{"formula": "SrNiIrO₆", "sg": "P312", "xc": "r2SCAN+U", "largest atom-resolved magnetic moment [μB]": 1.05, "μ_0M_s [T]": 0.00, "FM stabilisation energy against the most favourable competing order [meV per magnetic atom]": -14}